Formula, Symmetry, System, Theory, Cell parameter a [Å], c-axis lattice parameter [Å], Crystallographic density D_x [g/cm³], Mean nearest-neighbour distance [Å], Shortest center-to-vertex distance in the In coordination polyhedron [Å], Longest In bond length in the first coordination shell [Å]
LaSbIn2O6, P-3m1, pressurized to 6 GPa, PBEsol, 3.702, 12.17, 6.743, 2.139, 2.069, 2.137